DFT results

With r2SCAN, we obtain for TbNi2CuSi6 (space group P4/nmm) a calculated density of 5.71 g/cm^3, a formation energy ΔEcp relative to the most competing phases of 77 meV/atom and a DOS at the Fermi level of 0.22 per eV per atom.